Calculated properties

TiV₂ (P6₃/mmc, hexagonal) by PET-OMAD-S (machine-learned potential) => ΔHf 0.04 eV atom⁻¹
Ca₂LaZn₂Ga₂ (R3̄m, rhombohedral) by DFT (PBEsol) => ΔHf -0.42 eV atom⁻¹
Ga₂AlBAs₄ (R3m, rhombohedral) by DFT (PBEsol) => ΔHf -0.12 eV atom⁻¹
Ca₂Pd₂Cu (Immm, orthorhombic) by DFT (r2SCAN) => ΔHf -0.58 eV atom⁻¹
La₂YSbP (Pmc2₁, orthorhombic) by PET-OMAD-S (machine-learned potential) => ΔHf -1.13 eV atom⁻¹
CsCuSe (Cmcm) by PET-MAD-S 1.6 (machine-learned potential) => ΔHf -0.86 eV atom⁻¹
HgZnSn₂Sb₄ (I4̄, tetragonal) by DFT (PBEsol) => ΔHf 0.02 eV atom⁻¹
CuNi₅Se₈ (F4̄3m, cubic) by MACE-MPA-0 (machine-learned potential) => ΔHf -0.29 eV atom⁻¹
InGa₃Se₄Te₂ (Cm, monoclinic) by vdW-DF2 (remark: doubtful: it includes the strain energy of another functional's geometry) => ΔHf -0.40 eV atom⁻¹
Pt₇Zn₂ (P3̄1m, trigonal) by hybrid DFT (HSE06) => ΔHf -0.37 eV atom⁻¹
HfTi₅V₂N₄ (Pm, monoclinic) by DFT (r2SCAN) => ΔHf -1.32 eV atom⁻¹
Co2PdNi4 (R3m) by DFT (r2SCAN) (remark: doubtful: it includes the strain energy of another functional's geometry) => ΔHf 0.06 eV atom⁻¹
ZnSnCSe (I2₁2₁2₁, orthorhombic) by DFT (LDA) (remark: doubtful: it includes the strain energy of another functional's geometry) => ΔHf 0.30 eV atom⁻¹
CoCu4 (R-3m) by PET-OMat-S (machine-learned potential) => ΔHf 0.06 eV atom⁻¹
Zr₂PS₂ (R3̄m, rhombohedral) by HSE06+D3(BJ) (remark: doubtful: it includes the strain energy of another functional's geometry) => ΔHf -1.73 eV atom⁻¹
CsTl2NbTe4 (I-42m) by DFT (r2SCAN) => ΔHf -0.64 eV atom⁻¹
Cd₄ZnS₄Te (I4̄m2, tetragonal) by DFT (PBEsol) => ΔHf -0.59 eV atom⁻¹
Mo₃PtSe₂S₂Te₄ (Cm, monoclinic) by hybrid DFT (HSE06) (remark: doubtful: it includes the strain energy of another functional's geometry) => ΔHf -0.49 eV atom⁻¹
Pd₈Si₂P (C2/m, monoclinic) by hybrid DFT (HSE06) (remark: doubtful: it includes the strain energy of another functional's geometry) => ΔHf -0.74 eV atom⁻¹
Ta₃Mo (P2₁/m, monoclinic) by hybrid DFT (HSE06) (remark: doubtful: it includes the strain energy of another functional's geometry) => ΔHf -0.13 eV atom⁻¹
AgSb2Te4 (R-3m), sheet, 1 layer by DFT (r2SCAN) (remark: doubtful: it includes the strain energy of another functional's geometry) => ΔHf -0.09 eV atom⁻¹
Ca4H3F5 (P-43m) by DFT (PBEsol) => ΔHf -2.67 eV atom⁻¹
Ag₂Pt₃Cu₃ (R3̄m, rhombohedral) by PET-OMat-S (machine-learned potential) => ΔHf -0.03 eV atom⁻¹
Bi₂Sb₄STe₈ (Cm, monoclinic) by PET-MAD-S 1.6 (machine-learned potential) (remark: doubtful: it includes the strain energy of another functional's geometry) => ΔHf -0.20 eV atom⁻¹
Ti₂AsPSe₈ (C2/m, monoclinic) by r2SCAN+D3(BJ) => ΔHf -0.62 eV atom⁻¹
TiNb5Ta2C6 (Amm2) by MS0 (remark: doubtful: it includes the strain energy of another functional's geometry) => ΔHf -0.53 eV atom⁻¹
Zr₂TiSn₂Se₁₀ (C2/m, monoclinic), ultrathin sheet, 1 layer by rVV10 => ΔHf -0.73 eV atom⁻¹
Nb₂Se (C2/m, monoclinic) by vdW-DF-cx (remark: doubtful: it includes the strain energy of another functional's geometry) => ΔHf -0.53 eV atom⁻¹
In₂GaAlTe₄ (I4̄2m, tetragonal) by hybrid DFT (HSE06) => ΔHf -0.43 eV atom⁻¹
TiPdSi (P6̄2m, hexagonal) by mBEEF => ΔHf -0.86 eV atom⁻¹
Y₂C₃N₆ (C2/m, monoclinic) by DFT (PBEsol) => ΔHf -0.88 eV atom⁻¹
Ta₅NbCd₄ (Cmmm, orthorhombic) by DFT (r2SCAN) => ΔHf 0.16 eV atom⁻¹